DFT results

Compound  Symmetry  Method  Result
hcp Hf  -  DFT-r2SCAN  average DOS within approximately ±0.2 eV of the Fermi level 0.664 states/eV per atom; mean Fermi velocity ⟨v_F⟩ 4.612 10⁵ m/s
ordered Ta0.5Nb0.5W6  #65  AM05  enthalpy of formation 0.0 eV/atom